PET-OMat-S (machine-learned potential) predicts that NaIn4I5 (space group R-3m) has a Voigt–Reuss–Hill shear modulus of 5.76 GPa, a Young's modulus (Voigt–Reuss–Hill average) of 15.19 GPa, a C$_{11}$ of 19.67 GPa, a C$_{12}$ of 8.49 GPa, a C$_{13}$ of 12.26 GPa and a C$_{33}$ of 20.93 GPa. PET-OMat-S (machine-learned potential) predicts that FeSbO4 (space group C2) has a Voigt–Reuss–Hill shear modulus of 11.33 GPa, a Young's modulus (Voigt–Reuss–Hill average) of 27.50 GPa, a highest phonon frequency at q = 0 for the cell used in the calculation of 838.5 cm-1, a ν$_{H}$ of 0.214, a v$_{L}$ (polycrystal) of 3.186 km s⁻¹ and an isotropic aggregate V$_{S}$ of 1.922 km s⁻¹. r²SCAN gives Fe$_{2}$HfIn (space group P4/mmm) (remark: doubtful) a Voigt–Reuss–Hill shear modulus of 34.13 GPa, a Young's modulus (Voigt–Reuss–Hill average) of 92.50 GPa, a C$_{11}$ of 139.8 GPa, a C$_{12}$ of 113.0 GPa, a C$_{13}$ of 87.94 GPa and a C$_{33}$ of 117.5 GPa. r²SCAN predicts that Co$_{3}$Mo$_{2}$Si Laves phase (with the lattice vectors of Mn$_{2}$Co$_{3}$Si) has a Voigt–Reuss–Hill shear modulus of 145.9 GPa, a Young's modulus (Voigt–Reuss–Hill average) of 366.9 GPa, a C$_{11}$ of 488.5 GPa, a C$_{12}$ of 146.7 GPa, a C$_{13}$ of 143.8 GPa and a C$_{33}$ of 431.7 GPa. MACE-MPA-0 (machine-learned potential) gives Cs$_{2}$O$_{2}$Pd (space group Immm) (with the lattice vectors of Rb$_{2}$PdO$_{2}$) a Voigt–Reuss–Hill shear modulus of 23.32 GPa, a Young's modulus (Voigt–Reuss–Hill average) of 63.22 GPa, a ν$_{H}$ of 0.355, a v$_{L}$ (polycrystal) of 3.852 km s⁻¹, an isotropic aggregate V$_{S}$ of 1.824 km s⁻¹ and a θ$_{D}$ from elastic constants of 228.4 K. PET-OMAD-S (machine-learned potential) predicts that AlRhZr (space group P-62m) has a Voigt–Reuss–Hill shear modulus of 45.77 GPa, a Young's modulus (Voigt–Reuss–Hill average) of 124.4 GPa, a C$_{11}$ of 206.7 GPa, a C$_{12}$ of 108.5 GPa, a C$_{13}$ of 133.7 GPa and a C$_{33}$ of 164.3 GPa. PET-OMat-S+D3(BJ) (machine-learned potential) gives C18H4Br4N4S4 (space group P-1) a Voigt–Reuss–Hill shear modulus of 9.28 GPa, a Young's modulus (Voigt–Reuss–Hill average) of 23.07 GPa and a ν$_{H}$ of 0.243. PET-OMAD-S (machine-learned potential) predicts that RbCdBiBr6 (space group P312) has a Voigt–Reuss–Hill shear modulus of 4.12 GPa, a Young's modulus (Voigt–Reuss–Hill average) of 11.01 GPa, a C$_{11}$ of 24.84 GPa, a C$_{12}$ of 14.59 GPa, a C$_{13}$ of 8.60 GPa and a C$_{33}$ of 9.11 GPa. PET-OMat-S (machine-learned potential) predicts that BiISr$_{2}$ (space group P4/mmm) has a Voigt–Reuss–Hill shear modulus of 13.62 GPa, a Young's modulus (Voigt–Reuss–Hill average) of 34.51 GPa, a C$_{11}$ of 37.20 GPa, a C$_{12}$ of 21.17 GPa, a C$_{13}$ of 9.39 GPa and a C$_{33}$ of 71.32 GPa. MACE-MPA-0 (machine-learned potential) gives Ni$_{2}$SiY$_{2}$ (space group Immm) a Voigt–Reuss–Hill shear modulus of 39.15 GPa, a Young's modulus (Voigt–Reuss–Hill average) of 103.2 GPa, a ν$_{H}$ of 0.318, a v$_{L}$ (polycrystal) of 4.959 km s⁻¹, an isotropic aggregate V$_{S}$ of 2.564 km s⁻¹ and a θ$_{D}$ from elastic constants of 325.9 K. PET-OMat-S (machine-learned potential) gives Co$_{4}$Cu$_{3}$Fe (space group Pmmm) a Voigt–Reuss–Hill shear modulus of 69.19 GPa, a Young's modulus (Voigt–Reuss–Hill average) of 183.0 GPa, a ν$_{H}$ of 0.323, a v$_{L}$ (polycrystal) of 5.471 km s⁻¹, an isotropic aggregate V$_{S}$ of 2.801 km s⁻¹ and a θ$_{D}$ from elastic constants of 415.7 K. PET-MAD-S 1.6 (machine-learned potential) gives GaSc3N3As (space group P3m1) a Voigt–Reuss–Hill shear modulus of 8.88 GPa, a Young's modulus (Voigt–Reuss–Hill average) of 25.93 GPa, a C$_{11}$ of 139.6 GPa, a C$_{12}$ of 81.78 GPa, a C$_{13}$ of 97.62 GPa and a C$_{33}$ of 153.2 GPa. MACE-MPA-0 (machine-learned potential) predicts that Cd2HgSe2Te (space group P3m1) has a Voigt–Reuss–Hill shear modulus of 13.53 GPa, a Young's modulus (Voigt–Reuss–Hill average) of 36.27 GPa, a C$_{11}$ of 60.25 GPa, a C$_{12}$ of 28.82 GPa, a C$_{13}$ of 24.64 GPa and a C$_{33}$ of 65.28 GPa. GAM predicts that Ag$_{2}$RbSe$_{2}$Tl (space group P-3m1) has a Voigt–Reuss–Hill shear modulus of 11.75 GPa, a Young's modulus (Voigt–Reuss–Hill average) of 30.19 GPa, a C$_{11}$ of 53.33 GPa, a C$_{12}$ of 24.37 GPa and a C$_{13}$ of 11.29 GPa. PBEsol predicts that AlKSe$_{2}$ (space group I4/mcm) has a Voigt–Reuss–Hill shear modulus of 17.11 GPa, a Young's modulus (Voigt–Reuss–Hill average) of 42.33 GPa, a C$_{11}$ of 44.85 GPa, a C$_{12}$ of 14.45 GPa and a C$_{13}$ of 10.12 GPa. MACE-MPA-0 (machine-learned potential) predicts that Be$_{3}$Cd$_{2}$S$_{5}$ (space group I-4m2) has a Voigt–Reuss–Hill shear modulus of 32.09 GPa, a Young's modulus (Voigt–Reuss–Hill average) of 83.32 GPa, a C$_{11}$ of 119.4 GPa, a C$_{12}$ of 26.06 GPa, a C$_{13}$ of 54.78 GPa and a C$_{33}$ of 113.2 GPa. PET-OMAD-S (machine-learned potential) gives Bi$_{2}$CdZn$_{2}$ (space group P-3m1) a Voigt–Reuss–Hill shear modulus of 11.66 GPa, a Young's modulus (Voigt–Reuss–Hill average) of 32.37 GPa, a C$_{11}$ of 63.66 GPa, a C$_{12}$ of 43.68 GPa, a C$_{13}$ of 38.69 GPa and a C$_{33}$ of 63.16 GPa. PET-OMat-S (machine-learned potential) predicts that Sc5Ta4S (space group I4/mmm) has a Voigt–Reuss–Hill shear modulus of 43.81 GPa, a Young's modulus (Voigt–Reuss–Hill average) of 110.9 GPa, a C$_{11}$ of 154.4 GPa, a C$_{12}$ of 71.69 GPa, a C$_{13}$ of 47.78 GPa and a C$_{33}$ of 95.37 GPa. MACE-MPA-0 (machine-learned potential) gives Pd$_{4}$Si$_{4}$Ti$_{3}$ (space group Immm) a Voigt–Reuss–Hill shear modulus of 63.43 GPa, a Young's modulus (Voigt–Reuss–Hill average) of 166.9 GPa, a ν$_{H}$ of 0.315, a v$_{L}$ (polycrystal) of 5.871 km s⁻¹, an isotropic aggregate V$_{S}$ of 3.050 km s⁻¹ and a θ$_{D}$ from elastic constants of 411.2 K. MACE-MPA-0 (machine-learned potential) predicts that Br$_{4}$K$_{2}$Mn (space group I4/mmm) (with the lattice vectors of Rb$_{2}$MnBr$_{4}$) has a Voigt–Reuss–Hill shear modulus of 6.85 GPa, a Young's modulus (Voigt–Reuss–Hill average) of 17.17 GPa, a C$_{11}$ of 24.16 GPa, a C$_{12}$ of 5.23 GPa, a C$_{13}$ of 7.07 GPa and a C$_{33}$ of 17.81 GPa. MACE-MPA-0 (machine-learned potential) predicts that IrNi$_{4}$W (space group F-43m) has a Voigt–Reuss–Hill shear modulus of 142.5 GPa, a Young's modulus (Voigt–Reuss–Hill average) of 372.4 GPa, a C$_{11}$ of 505.1 GPa, a C$_{12}$ of 228.6 GPa, a C$_{44}$ of 145.5 GPa and a ν$_{H}$ of 0.306. PET-OMat-S (machine-learned potential) gives CuPd$_{2}$Sb (space group Immm) (remark: doubtful) a Voigt–Reuss–Hill shear modulus of 25.27 GPa, a Young's modulus (Voigt–Reuss–Hill average) of 71.26 GPa, a highest phonon frequency at q = 0 for the cell used in the calculation of 166.5 cm-1, a ν$_{H}$ of 0.410, a v$_{L}$ (polycrystal) of 4.019 km s⁻¹ and an isotropic aggregate V$_{S}$ of 1.572 km s⁻¹. rVV10 gives OsF2I2 (space group Cmmm) a Voigt–Reuss–Hill shear modulus of 14.72 GPa, a Young's modulus (Voigt–Reuss–Hill average) of 36.09 GPa, a highest phonon frequency at q = 0 for the cell used in the calculation of 521.0 cm-1 and a ν$_{H}$ of 0.226. SevenNet-l3i5 (machine-learned potential) gives Ca2MgAuN (space group P4/mmm) (on the lattice of Ca2MgZnN) a Voigt–Reuss–Hill shear modulus of 31.55 GPa, a Young's modulus (Voigt–Reuss–Hill average) of 80.14 GPa, a C$_{11}$ of 105.0 GPa, a C$_{12}$ of 25.15 GPa, a C$_{13}$ of 34.63 GPa and a C$_{33}$ of 128.6 GPa. PET-OMAD-S (machine-learned potential) predicts that AuGaSc (space group P-62m) has a Voigt–Reuss–Hill shear modulus of 48.20 GPa, a Young's modulus (Voigt–Reuss–Hill average) of 125.8 GPa, an E − E(P-6m2) of 2.65 meV per atom, a ν$_{H}$ of 0.305, a v$_{L}$ (polycrystal) of 4.209 km s⁻¹ and an isotropic aggregate V$_{S}$ of 2.228 km s⁻¹. SevenNet-l3i5 (machine-learned potential) gives O$_{3}$Sr$_{2}$Zn (space group P-3m1) (with the lattice vectors of Ca$_{2}$ZnO$_{3}$) a Voigt–Reuss–Hill shear modulus of 34.21 GPa, a Young's modulus (Voigt–Reuss–Hill average) of 96.02 GPa, a C$_{11}$ of 184.6 GPa, a C$_{12}$ of 160.1 GPa, a C$_{13}$ of 141.6 GPa and a C$_{33}$ of 237.3 GPa. r²SCAN gives Ba$_{6}$O$_{8}$Sn (space group Fm-3m) a Voigt–Reuss–Hill shear modulus of 38.10 GPa, a Young's modulus (Voigt–Reuss–Hill average) of 98.51 GPa, a C$_{11}$ of 135.7 GPa, a C$_{12}$ of 50.96 GPa and a C$_{44}$ of 35.50 GPa. CHGNet 0.3.0 (machine-learned potential) gives Ba$_{3}$O$_{3}$S$_{4}$Ta$_{2}$ (space group P6$_{3}$) a Voigt–Reuss–Hill shear modulus of 7.11 GPa, a Young's modulus (Voigt–Reuss–Hill average) of 19.99 GPa, a C$_{11}$ of 41.91 GPa, a C$_{12}$ of 36.88 GPa, a C$_{13}$ of 24.85 GPa and a C$_{33}$ of 62.92 GPa. PBEsol gives LaHg2Cd (space group Fm-3m) a Voigt–Reuss–Hill shear modulus of 20.45 GPa, a Young's modulus (Voigt–Reuss–Hill average) of 55.82 GPa, a C$_{11}$ of 89.63 GPa, a C$_{12}$ of 58.34 GPa, a C$_{44}$ of 24.47 GPa and a ν$_{H}$ of 0.365. PET-OMat-S (machine-learned potential) predicts that Ba$_{2}$FeO$_{6}$Ta (space group P4/mmm) (P4/mmm site ordering, fraction of unlike pairs = 67%) (remark: not the ground state) has a Voigt–Reuss–Hill shear modulus of 84.74 GPa, a Young's modulus (Voigt–Reuss–Hill average) of 212.1 GPa, a C$_{11}$ of 254.1 GPa, a C$_{12}$ of 59.13 GPa, a C$_{13}$ of 94.36 GPa and a C$_{33}$ of 284.6 GPa. PET-OMat-S (machine-learned potential) gives FeNaP$_{2}$Ru (space group I-4m2) a Voigt–Reuss–Hill shear modulus of 62.94 GPa, a Young's modulus (Voigt–Reuss–Hill average) of 151.2 GPa, a C$_{11}$ of 214.7 GPa, a C$_{12}$ of 87.12 GPa, a C$_{13}$ of 37.48 GPa and a C$_{33}$ of 92.23 GPa. PET-OMat-S (machine-learned potential) predicts that GeHf (space group Pnma) has a Voigt–Reuss–Hill shear modulus of 54.50 GPa, a Young's modulus (Voigt–Reuss–Hill average) of 142.4 GPa, a ν$_{H}$ of 0.307, a v$_{L}$ (polycrystal) of 4.172 km s⁻¹, an isotropic aggregate V$_{S}$ of 2.202 km s⁻¹ and a θ$_{D}$ from elastic constants of 276.9 K.